## first intermediate in the aqueous cleavage of the Ti-N bond of Ti(OH)3-NHTi(OH)3 (a cluster model of the oxidised surface of a nitride of Ti) by H2PO4⁻, 3 further explicit waters, etchant at 1 mol/L, a path on which the metal first binds the new group; at this point: with the bond whole and a new group other than water on the metal
B3LYP-D4/C-PCM results
titanium–nitrogen separation along the bond to the leaving group: 2.094 Å

## first transition state in the aqueous cleavage of the Ti-N bond of TiF3-NHTi(OH)3 (a cluster model of the oxidised surface of a nitride of Ti) by HF, 3 further explicit waters, etchant at 1 mol/L, a path on which the metal first binds the new group; at this point: Ti-F forms and H transfer
B3LYP-D4/C-PCM results
titanium–nitrogen separation along the bond to the leaving group: 2.125 Å
magnitude of the unstable-mode frequency: 64 1/cm
internuclear distance of the nascent Ti–F bond: 3.064 Å
∠(forming bond, bond to LG): 88 degrees

## reactant complex of the protolysis reaction Ti(N(CH3)2)4 + H2O2 → Ti(N(CH3)2)3(OOH) + HN(CH3)2 in the gas phase, in the singlet electronic state
ωB97X-D3(BJ) results
r(Ti–N) of the scissile bond: 1.94 Å
titanium-nitrogen bond order from Mayer analysis for the bond that the reaction breaks: 0.79
r(H–O) of the scissile bond: 0.99 Å
hydrogen-oxygen bond order from Mayer analysis for the bond that the reaction breaks: 0.92
r(Ti–O) for the bond made in the reaction: 3.46 Å
bond order (Mayer) of the Ti–O bond formed on going from reactants to products: 0.12

## transition state of the gas-phase ligand exchange Ti(N(CH3)2)4 + SiH2I2 → Ti(N(CH3)2)3I + SiH2IN(CH3)2, singlet pathway
ωB97X-D3(BJ) results
r(Ti–N) for the bond being broken: 2.20 Å
MBO of the breaking Ti–N bond: 0.43
r(Si–I) for the bond being broken: 2.67 Å
MBO of the breaking Si–I bond: 0.68
distance between the Ti and I atoms of the bond being made: 2.86 Å
BO_Mayer(Ti–I) of the forming bond: 0.56